Calculated properties

[HISS] β-Si3N4, N_i, N↑ − N↓ equivalent to 1 μB at q = -2 and 0 μB at q = -3, higher-lying local minimum at q = -3 (remark: one charge is never the lowest (negative U)): ΔQ (-2/-3) = 1.55 amu^½ Å, ΔR_max between charge states -2 and -3 = 0.22 angstrom
[HISS] Si-I, Nb_i, net magnetization 3 μB (q = +2), 2 μB (q = +1): ΔQ (+2/+1) = 0.91 amu^½ Å, ΔR_max between charge states +2 and +1 = 0.06 angstrom
[hybrid DFT (HSE06)] hexagonal GaN, Sb_Ga, net magnetization 0 μB (q = +2), 1 μB (q = +1): ΔQ (+2/+1) = 1.57 amu^½ Å, ΔR_max between charge states +2 and +1 = 0.15 angstrom
[HISS] monoclinic HfO2, Se_O, O site, CN = 4 (Hf), d_avg = 2.20 Å, M = 1 μB (q = +5), 0 μB (q = +4) (remark: it has rearranged away from the named sites; one charge is never the lowest (negative U); an unsure charge correction): ΔQ (+5/+4) = 2.77 amu^½ Å, ΔR_max between charge states +5 and +4 = 0.12 angstrom
[hybrid DFT (HSE06)] 4H-SiC, Ag_Si, Si(h) site, total magnetization 3 μ_B (q = 0) and 2 μ_B (q = -1) (remark: the spin is unsure): ΔQ (0/-1) = 0.78 amu^½ Å, ΔR_max between charge states 0 and -1 = 0.04 angstrom
[HISS] monoclinic ZrO2, S_O, O site, CN = 3 (Zr), d_avg = 2.09 Å, M = 0 μB (q = +4), 1 μB (q = +3) (remark: it has rearranged away from the named sites; one charge is never the lowest (negative U)): ΔQ (+4/+3) = 4.91 amu^½ Å, ΔR_max between charge states +4 and +3 = 0.61 angstrom
[DD-r²SCAN] low quartz (SiO2), Os_Si, N↑ − N↓ equivalent to 2 μB at q = 0 and 3 μB at q = -1, higher-lying local minimum at q = 0: ΔQ (0/-1) = 3.13 amu^½ Å, ΔR_max between charge states 0 and -1 = 0.30 angstrom
[DD-r²SCAN] ZnGaInO4 (P2/m), Re_Ga, cation-ordered structure, total magnetic moment 1 μB for q = +3 and 2 μB for q = +2: ΔQ (+3/+2) = 2.13 amu^½ Å, ΔR_max between charge states +3 and +2 = 0.08 angstrom
[DFT (r2SCAN)] beta-Ga2O3, Li_Ga, 4-fold O-coordinated Ga site, mean distance 1.84 Å, total magnetic moment 1 μB for q = -1 and 0 μB for q = -2, metastable configuration for q = -2: ΔQ (-1/-2) = 1.51 amu^½ Å, ΔR_max between charge states -1 and -2 = 0.11 angstrom
[hybrid DFT (HSE06)] ZrHfO4 (Pc), V_O, O site, 2 Hf + 1 Zr neighbours at a mean 2.11 Å, net moment 0 μB at charge +2 and 1 μB at charge +1: ΔQ (+2/+1) = 3.44 amu^½ Å, ΔR_max between charge states +2 and +1 = 0.20 angstrom
[hybrid DFT (HSE06)] zinc-blende GaAs (F-43m), nearest-neighbor Si_Ga–V_As pair, N↑ − N↓ equivalent to 0 μB at q = +2 and 1 μB at q = +1, higher-lying local minimum at q = +2 (remark: one charge is never the lowest (negative U); the pair isn't bound at some charges): ΔQ (+2/+1) = 12.30 amu^½ Å, ΔR_max between charge states +2 and +1 = 0.90 angstrom
[hybrid DFT (HSE06)] extra O atom at an interstitial site near the amorphous Al2O3/amorphous InGa3Zn2O8 interface, on the a-Al2O3 side, 2.9 Å from interface 2, bonds to Al: 4 at charge +2, 3 at charge -2 (remark: one site in one model; a metastable level; the defect moves or rebonds away from this site; this method missed its lab check; includes rebonding): ΔQ (+2/+1) = 5.6 amu^½ Å
[hybrid DFT (HSE06)] extra H atom at an interstitial site near the amorphous SiO2/amorphous InGaZnO4 interface, on the a-InGaZnO4 side, 4.0 Å from interface 2, bonds: 1 O at charge +1, 1 Ga at charge -1 (remark: one site in one model; one charge is only metastable; its depth differs with its charge; this method missed its lab check; includes rebonding): ΔQ (+1/-1) = 18.5 amu^½ Å
[HISS] zinc-blende SiGe, Co_Si, atomically ordered alloy, net magnetization 2 μB/cell (q = -1), 3 μB/cell (q = -2): ΔQ (-1/-2) = 1.59 amu^½ Å, ΔR_max between charge states -1 and -2 = 0.06 angstrom
[hybrid DFT (HSE06)] O interstitial near the SiO2/Si3N4 interface, on the a-SiO2 side, 5.5 Å from interface 1, bonds to Si: 2 at charge 0, 2 at charge -2 (remark: one site in one model; a metastable level; the defect moves or rebonds away from this site; this method missed its lab check; includes rebonding): ΔQ (0/-1) = 18.0 amu^½ Å